| crystal | space group | functional | volume per atom [Å^3/atom] |
|---|---|---|---|
| Ca4HfN4 | No. 2 | HSE06 hybrid DFT | 17 |
| Te2O3F2 | No. 2 | r2SCAN+D4 | 14 |